| formula | case | functional | remark | result |
|---|---|---|---|---|
| the reaction SiH3CH3* → SiH2CH3* + H* on Si-terminated NiSi2(111) | - | r2SCAN+rVV10//rev-vdW-DF2 | the same calculation in rev-vdW-DF2 missed its lab check | energy barrier for the surface reaction from the adsorbed initial state 0.67 eV; E$_{a}$,app (from the gas-phase reactant) 0.40 eV |
| the reaction Ir(CH3CH(CH2)CH3)F5* → Ir(CH3C(CH2)CH3)F5* + H* on Al/Ir-terminated IrAl(110) | - | RPBE//rev-vdW-DF2 | a bond is so stretched that an adsorbate may be little more than its pieces | energy barrier for the surface reaction from the adsorbed initial state 0.72 eV |
| reaction CoCp(CO)* → Co(Cp)* + CO* on Al/Co-terminated CoAl(110) | - | RPBE//rev-vdW-DF2 | the top lies below the separated reactants or products | energy barrier for the surface reaction from the adsorbed initial state -0.06 eV |
| dissociation step *CCHCHCCCO → *CCHCHCC + *CO on the (211) facet of Ir | - | r2SCAN+rVV10//rev-vdW-DF2 | the same calculation in rev-vdW-DF2 missed its lab check | energy barrier for the surface reaction from the adsorbed initial state 0.37 eV |
| scission of chemisorbed HBr into adsorbed Br and H on C54-TiSi$_{2}$(111) terminated by Si | - | RPBE//rev-vdW-DF2 | the saddle is mainly another motion than the bond's breaking | energy barrier for the surface reaction from the adsorbed initial state 0.06 eV; E$_{a}$,app (from the gas-phase reactant) 0.10 eV |
| elementary step *BO → *B + *O on Rh(211) | - | r2SCAN+rVV10//rev-vdW-DF2 | the same calculation in rev-vdW-DF2 missed its lab check; the slab's lower magnetic state isn't used | energy barrier for the surface reaction from the adsorbed initial state 1.84 eV |
| H-transfer step from adsorbed CHC(CH)O to the Ru(10-15) surface, CHC(CH)O* → CHC(C)O* + H* | - | rev-vdW-DF2 | this method missed its lab check | energy barrier for the surface reaction from the adsorbed initial state 0.41 eV |
| dissociation of adsorbed Al(C$_{2}$H$_{5}$)(acac) into adsorbed Al(C$_{2}$H$_{5}$) and adsorbed acac on Al/Rh-terminated RhAl(110) | acac: acetylacetonate | RPBE//rev-vdW-DF2 | the surface itself rearranges; DFT didn't follow the whole path | energy barrier for the surface reaction from the adsorbed initial state 1.10 eV |
| NiSi(010) surface step SiH$_{2}$I$_{2}$(ad) → SiHI$_{2}$(ad) + H(ad) (Ni/Si-terminated, cell edges b < a < c) | - | r2SCAN+rVV10//rev-vdW-DF2 | the same calculation in rev-vdW-DF2 missed its lab check | energy barrier for the surface reaction from the adsorbed initial state 0.09 eV; E$_{a}$,app (from the gas-phase reactant) -1.39 eV |
| splitting of surface-bound CCCC into 2 surface-bound C2 fragments on aluminum-terminated RuAl(100) | - | RPBE//rev-vdW-DF2 | - | energy barrier for the surface reaction from the adsorbed initial state 0.74 eV |
| SiFI2* dissociation to SiI2* + F* on Si-terminated IrSi(011) (cell axes ordered b < a < c) | - | r2SCAN+rVV10//rev-vdW-DF2 | the same calculation in rev-vdW-DF2 missed its lab check | energy barrier for the surface reaction from the adsorbed initial state 0.49 eV |
| splitting of surface-bound SiI$_{2}$OC(CH$_{3}$)(CHC(CH$_{3}$)(O)) into surface-bound acac and SiI$_{2}$ fragments on the CoSi$_{2}$(111) slab terminated by silicon | acac: acetylacetonate | RPBE//rev-vdW-DF2 | - | energy barrier for the surface reaction from the adsorbed initial state 0.32 eV |
| reaction Ti(N(CH3)2)2(NH)* → Ti(N(CH3)2)2* + NH* on N/Ti-terminated TiN(100) | - | r2SCAN+rVV10//rev-vdW-DF2 | the same calculation in rev-vdW-DF2 missed its lab check | energy barrier for the surface reaction from the adsorbed initial state 2.58 eV |
| the reaction (Cp)* → cyclo[CCHCHCHCH]* + H* on Co(0001) | - | r2SCAN+rVV10//rev-vdW-DF2 | the same calculation in rev-vdW-DF2 missed its lab check | energy barrier for the surface reaction from the adsorbed initial state 1.36 eV |
| CNH* dissociation into NH* and C* on Mo(111) | - | RPBE//rev-vdW-DF2 | - | energy barrier for the surface reaction from the adsorbed initial state 0.57 eV |
| the reaction Mo((CH3)3CN)(NH3)* → Mo((CH3)3CN)(NH2)* + H* on Mo/N-terminated β-Mo2N(001) | - | RPBE//rev-vdW-DF2 | the program warned about an electronic state | energy barrier for the surface reaction from the adsorbed initial state 0.39 eV |
| SiHCl$_{2}$* ⟶ SiCl$_{2}$* + H* dissociation on the mixed Ru/Si-terminated (110) facet of RuSi (CsCl type) | - | RPBE//rev-vdW-DF2 | - | energy barrier for the surface reaction from the adsorbed initial state 0.50 eV |
| the reaction SiCH2CHCH2* → CH2CHCH2* + Si* on Ni-terminated δ-Ni2Si(100) (axes b < a < c) | - | optB88-vdW//rev-vdW-DF2 | the same calculation in rev-vdW-DF2 missed its lab check | energy barrier for the surface reaction from the adsorbed initial state 0.99 eV |
| surface reaction CH$_{3}$CH(CH$_{3}$)NCH_ads → CH$_{3}$CH(CH$_{3}$)N_ads + CH_ads at the Al/Ni-terminated (110) surface of NiAl | - | r2SCAN+rVV10//rev-vdW-DF2 | the same calculation in rev-vdW-DF2 missed its lab check | energy barrier for the surface reaction from the adsorbed initial state 1.08 eV |
| elementary step CH$_{3}$C(CH$_{3}$)NH* → CH$_{3}$C(CH$_{3}$)N* + H* on Si-terminated MoSi$_{2}$(10-11) (hexagonal phase) | - | r2SCAN+rVV10//rev-vdW-DF2 | the same calculation in rev-vdW-DF2 missed its lab check | energy barrier for the surface reaction from the adsorbed initial state 1.17 eV; E$_{a}$,app (from the gas-phase reactant) -0.95 eV |
| reaction Ti(N(CH3)2)(Cp)* → Ti(N(CH3)2)* + (Cp)* on Al-terminated Al3Ti(110) | - | RPBE//rev-vdW-DF2 | the program warned about an electronic state | energy barrier for the surface reaction from the adsorbed initial state 2.12 eV |
| the reaction RhCl(PF3)2* → RhCl(PF3)* + PF3* on Si-terminated MnP-type RhSi(011) (axes b < a < c) | - | rev-vdW-DF2 | this method missed its lab check; it probably has a faster way to split | energy barrier for the surface reaction from the adsorbed initial state 0.80 eV; E$_{a}$,app (from the gas-phase reactant) -3.02 eV |
| dissociation of Nb(N(CH$_{3}$)$_{2}$)* into Nb* and N(CH$_{3}$)$_{2}$* on Si-terminated NbSi$_{2}$(10-12) | - | optB88-vdW//rev-vdW-DF2 | the same calculation in rev-vdW-DF2 missed its lab check | energy barrier for the surface reaction from the adsorbed initial state 1.05 eV |
| reaction HiPr-amd* → iPr-amd* + H* on Al-terminated θ-CuAl2(001) | HiPr-amd: N,N'-diisopropylacetamidine, iPr-amd: N,N'-diisopropylacetamidinate | optB88-vdW//rev-vdW-DF2 | the same calculation in rev-vdW-DF2 missed its lab check | energy barrier for the surface reaction from the adsorbed initial state 1.14 eV; E$_{a}$,app (from the gas-phase reactant) -0.87 eV |